Calculated properties

crystal & symmetry & method & remark & result \\
\hline
trigonal PaGaKCl$_6$ & No. 163 & r2SCAN+rVV10 shifted to the HSE06 gap & - & onset of direct absorption at 1 per μm 4.86 eV; theoretical onset above band gap 1.39 eV; onset of direct absorption at 10 per μm 5.72 eV; direct absorption at 589 nm 0.00 per μm; efficiency of an ideal solar cell 0.5 μm thick by direct absorption 0.1 % \\
orthorhombic MnNbTaB$_4$ & No. 44 & r²SCAN & - & colour CIELAB (L*) 77; colour CIELAB (a*) 0.00; colour CIELAB (b*) 4; colour CIELAB (C*) 4 \\
triclinic KEuSe$_2$O$_8$ & No. 2 & r²SCAN & - & other spins edge below the valence band top 0.09 eV; other spins edge above the conduction band bottom 3.90 eV \\
rhombohedral Cu$_{15}$Pd$_2$Sr$_2$ & No. 166 & r²SCAN & - & quadrupole coupling size (Pd) 64.2 MHz; highest NQR line (Pd) 19.3 MHz \\
Hf4IrPd & P4/mcc & r²SCAN & - & states at the Fermi level per eV per atom of its element (Hf 5d) 1.10; states at the Fermi level per eV per atom of its element (Ir 5d) 0.38; states at the Fermi level per eV per atom of its element (Pd 4d) 0.14 \\
orthorhombic PtPu$_2$ & No. 62 & r²SCAN & - & magnetisation 1.82 T; spin polarisation at Fermi level 71 % \\
tetragonal Au$_8$Cu$_4$Y & No. 139 & r²SCAN & - & mean Bader basin volume (Y) 14.9 Å³; mean Bader basin volume (Cu) 11.2 Å³; mean Bader basin volume (Au) 19.6 Å³ \\
orthorhombic HfLa$_2$Se$_5$ & No. 62 & r²SCAN & - & mean Bader charge (La) 1.84 e; mean Bader charge (Hf) 2.10 e; mean Bader charge (Se) -1.16 e \\
rhombohedral InLiSe$_2$ & No. 166 & r²SCAN & - & electron mass (in the ab plane) 0.36 m_e; electron mass (along c) 0.50 m_e \\
tetragonal ZrNaRb$_2$OF$_5$ & No. 107 & r²SCAN & - & electrons per atom (filled shells, Rb 4p) 6.0; band centre from the valence band top (filled shells, Rb 4p) -8.52 eV; electrons per atom (filled shells, Zr 4d) 1.7; band centre from the valence band top (filled shells, Zr 4d) -2.79 eV; electrons per atom (filled shells, O 2p) 4.9; band centre from the valence band top (filled shells, O 2p) -0.20 eV \\
orthorhombic InLa$_4$N & No. 63 & r²SCAN & - & electrons per atom (filled shells, La 5d) 2.0; band centre from the Fermi level (filled shells, La 5d) -1.41 eV; electrons per atom (filled shells, La 4f) 0.1; band centre from the Fermi level (filled shells, La 4f) -1.61 eV; electrons per atom (filled shells, In 5s) 1.2; band centre from the Fermi level (filled shells, In 5s) -5.23 eV \\
FrNp2O6 & P-1 & r2SCAN+U & - & electrons per atom (filled shells, Np 6d) 1.6; band centre from the valence band top (filled shells, Np 6d) -3.90 eV; electrons per atom (filled shells, Np 5f) 3.6; band centre from the valence band top (filled shells, Np 5f) -1.77 eV; electrons per atom (filled shells, O 2p) 4.5; band centre from the valence band top (filled shells, O 2p) -2.93 eV \\
cubic Zn$_4$PdCa & No. 216 & r²SCAN & - & states at the Fermi level per eV per atom of its element (Ca 3d) 0.035; states at the Fermi level per eV per atom of its element (Pd 4d) 0.036; states at the Fermi level per eV per atom of its element (Zn 3d) 0.001 \\
monoclinic InKCsCl$_3$ & No. 12 & r2SCAN+rVV10 & - & electrons per atom (filled shells, Cs 5p) 6.0; band centre from the valence band top (filled shells, Cs 5p) -8.31 eV; electrons per atom (filled shells, K 3p) 6.0; band centre from the valence band top (filled shells, K 3p) -13.56 eV; electrons per atom (filled shells, In 5s) 1.7; band centre from the valence band top (filled shells, In 5s) -3.03 eV \\
orthorhombic VCoCs$_2$S$_4$ & No. 70 & r2SCAN+rVV10 shifted to the HSE06 gap & - & refractive index at 589 nm (along a) 2.64; refractive index at 589 nm (along b) 2.16; refractive index at 589 nm (along c) 2.13 \\
Y3Au2Sn4 & C2/m & r²SCAN & - & plasma frequency 3.25 eV; rms Fermi velocity 5.02 ×10⁵ m/s; resistivity times mean free path 24.8 ×10⁻¹⁶ Ω m²; lowest plasma frequency 2.80 eV; highest plasma frequency 3.50 eV; resistivity times mean free path along best axis 21.3 ×10⁻¹⁶ Ω m² \\
rhombohedral Fe$_2$CrP$_3$O$_{12}$ & No. 167 & r2SCAN+U & - & theoretical least direct gap 2.77 eV \\
monoclinic Au$_4$Sr & No. 12 & r²SCAN & - & states at Fermi level with spin-orbit coupling 0.30 per eV per atom \\
tetragonal CoFe$_4$Cr & No. 123 & r²SCAN & metallic, and in good metals electrons carry most of the heat & bulk over shear modulus 1.86; longitudinal sound speed 6.12 km/s; transverse sound speed 3.43 km/s; mean sound speed 3.81 km/s; Debye temperature 501 K; minimum lattice thermal conductivity 1.4 W/(m K) \\
orthorhombic GaMoNb$_3$ & No. 74 & r²SCAN & - & colour CIELAB (L*) 84; colour CIELAB (a*) -1; colour CIELAB (b*) 5; colour CIELAB (C*) 5 \\
Pd3Bi2 & Ibam & r²SCAN & - & formation energy -0.26 eV per atom \\
Ru2ZnB2 & Cmmm & r²SCAN & - & formation energy -0.22 eV per atom \\
trigonal C$_6$H$_{15}$SSb & No. 159 & r2SCAN+rVV10 & - & field gradient Vzz (Sb) 7.23 ×10²¹ V/m²; field gradient's asymmetry (Sb) 0.00; quadrupole coupling size (Sb) 95.0 MHz; highest NQR line (Sb) 28.5 MHz; field gradient Vzz (S) 20.3 ×10²¹ V/m²; field gradient's asymmetry (S) 0.00 \\
C9H11Cl2NO2 & C2/m & HSE06 & - & theoretical band gap 6.16 eV \\
Ta5NbTe12 & C2/m & r2SCAN+rVV10 & - & field gradient Vzz (Nb) -8.26 ×10²¹ V/m²; field gradient's asymmetry (Nb) 0.01; quadrupole coupling size (Nb) 63.9 MHz; highest NQR line (Nb) 10.7 MHz \\
monoclinic ThFeBr$_6$ & No. 15 & HSE06 & - & theoretical band gap 3.66 eV \\
trigonal PdCaCl$_6$ & No. 163 & r2SCAN+rVV10 & - & quadrupole coupling size (Cl) 53.1 MHz; highest NQR line (Cl) 26.7 MHz \\
orthorhombic In$_2$PtY & No. 63 & r²SCAN & - & interband ε2 (0.5 eV) 37; interband ε2 (0.75 eV) 28; interband ε2 (1 eV) 21; interband ε2 (1.25 eV) 28; interband ε2 (1.5 eV) 25; interband ε2 (2 eV) 21 \\
cubic InIrRuTi & No. 216 & r²SCAN & - & reflectance (450 nm) 57 %; reflectance (550 nm) 50 %; reflectance (633 nm) 56 %; reflectance (650 nm) 57 % \\
trigonal W$_3$Te$_2$S$_4$ & No. 156 & r2SCAN+rVV10 shifted to the HSE06 gap & - & refractive index at 589 nm (across c) 4.02; refractive index at 589 nm (along c) 3.36 \\
monoclinic VZnTeO$_6$ & No. 15 & r²SCAN & - & magnetisation 0.12 T \\
orthorhombic Li$_2$GeSeS$_2$ & No. 36 & r²SCAN & - & volume 21.6 Å³ per atom \\